| Compound | Symmetry | System | Functional | Remark | Result |
|---|---|---|---|---|---|
| orthorhombic PbO2(001) | Pnma, #62 | 14.1 Å film | BEEF-vdW | doubtful: it includes the strain energy of another functional's geometry | γ_surf 0.84 J m-2 |
| rhombohedral Ir4Rh | R-3m, #166 | - | mBEEF | - | electronic density of states near the Fermi level (within about 0.2 eV) 0.959 states/eV per atom |
| Sr4PbS5 | I4/mmm | (100) surface, 6.3 Å film | DFT-PBEsol | - | electron affinity (EA) 3.64 eV |
| tetragonal MnFe2CoPt2(110) | P4mm, #99 | 3.7 Å film | PBEsol+SOC | - | γ_surf 2.48 J m-2 |